First-principles data

crystal & case & method & remark & intrinsic coercive field from the path's steepest slope (forward) [MV/cm] & intrinsic coercive field from the path's steepest slope (backward) [MV/cm] \\
\hline
polar orthorhombic (Pca21) Hf0.5Zr0.5O2 with Mg on 6.25% of the cation sites and compensating vacancies on 3.12% of the O sites & (111) epitaxial film, biaxial strain of 0%, alloy modelled by one Hf15Zr15Mg2O62 SQS, spatially uniform switching where the spacer layers turn polar and the polar layers turn into spacers & DFT (r2SCAN) & the same calculation in r2SCAN+rVV10 missed its lab check; real films switch at far lower fields & 9.6 & 4.8 \\
wurtzite AlN with Ca on 8.33% of the cation sites and Hf on 8.33% of the cation sites & (0001) film at +3% biaxial strain, one quasi-random Al40Ca4Hf4N48 cell, uniform polarization reversal through the layered hexagonal structure & DFT (LDA) & the same calculation in r2SCAN+rVV10 missed its lab check; real films switch at far lower fields & 15.7 & 15.3 \\
polar orthorhombic (Pca21) ZrO2 with Ga on 6.25% of the cation sites and compensating vacancies on 1.56% of the O sites & (001) film, 0% biaxial strain, Zr30Ga2O63 SQS cell, homogeneous polarization switching via Pbcm with O crossing the cation planes & DFT (LDA) & the same calculation in r2SCAN+rVV10 missed its lab check; real films switch at far lower fields & 15.7 & 13.5 \\
cerium-doped Hf0.5Zr0.5O2 in the polar Pca2_1 phase, Ce on 12.5% of cation sites & (001) film, -2% biaxial strain, Hf14Zr14Ce4O64 SQS cell, homogeneous polarization switching via the tetragonal phase & r²SCAN+rVV10 & this method missed its lab check; real films switch at far lower fields & 10.7 & 9.7 \\
polar orthorhombic (Pca21) ZrO2 with La on 6.25% of the cation sites and Ta on 6.25% of the cation sites & (001) film at -2% biaxial strain, one quasi-random Zr28La2Ta2O64 cell, uniform polarization reversal with oxygen crossing the cation planes, through Pbcm & DFT-PBEsol & the same calculation in r2SCAN+rVV10 missed its lab check; real films switch at far lower fields & 14.1 & 13.1 \\
polar orthorhombic (Pca21) HfO2 with Y on 6.25% of the cation sites and compensating vacancies on 1.56% of the O sites & (001) film, -1% biaxial strain, Hf30Y2O63 SQS cell, homogeneous polarization switching via the tetragonal phase & DFT-PBEsol & the same calculation in r2SCAN+rVV10 missed its lab check; real films switch at far lower fields & 14.3 & 12.2 \\
polar orthorhombic (Pca21) HfO2 with In on 6.25% of the cation sites and compensating vacancies on 1.56% of the O sites & (001) film, +2% biaxial strain, Hf30In2O63 SQS cell, homogeneous polarization switching via Pbcm with O crossing the cation planes & DFT-PBEsol & the same calculation in r2SCAN+rVV10 missed its lab check; real films switch at far lower fields & 19.4 & 17.0 \\
polar orthorhombic (Pca21) HfO2 with Mg on 3.12% of the cation sites and compensating vacancies on 1.56% of the O sites & (001) film, +2% biaxial strain, Hf31MgO63 SQS cell, homogeneous polarization switching via Pbcm with O crossing the cation planes & DFT (r2SCAN) & the same calculation in r2SCAN+rVV10 missed its lab check; real films switch at far lower fields & 17.9 & 17.9 \\
polar orthorhombic (Pca21) Hf0.5Zr0.5O2 with Lu on 6.25% of the cation sites and compensating vacancies on 1.56% of the O sites & (111) film at +2% biaxial strain, one quasi-random Hf15Zr15Lu2O63 cell, uniform polarization reversal with the polar and spacer layers swapping roles & DFT-PBEsol & the same calculation in r2SCAN+rVV10 missed its lab check; real films switch at far lower fields & 7.5 & 6.8 \\
polar orthorhombic (Pca21) Hf0.5Zr0.5O2 with Mg on 3.12% of the cation sites and compensating vacancies on 1.56% of the O sites & (001) film, +1% biaxial strain, Zr16Hf15MgO63 SQS cell, homogeneous polarization switching via Pbcm with O crossing the cation planes & r²SCAN+rVV10 & this method missed its lab check; real films switch at far lower fields & 15.5 & 15.5 \\
polar orthorhombic (Pca21) ZrO2 with Nd on 6.25% of the cation sites and compensating vacancies on 1.56% of the O sites & (111) film at +2% biaxial strain, one quasi-random Zr30Nd2O63 cell, uniform polarization reversal with oxygen crossing the cation planes, through Pbcm & DFT (r2SCAN) & the same calculation in r2SCAN+rVV10 missed its lab check; real films switch at far lower fields & 16.4 & 15.3 \\
polar orthorhombic (Pca21) HfO2 with Ca on 6.25% of the cation sites and compensating vacancies on 3.12% of the O sites & (111) epitaxial film, biaxial strain of 0%, alloy modelled by one Hf30Ca2O62 SQS, spatially uniform switching where the spacer layers turn polar and the polar layers turn into spacers & DFT (r2SCAN) & the same calculation in r2SCAN+rVV10 missed its lab check; real films switch at far lower fields & 11.5 & 6.0 \\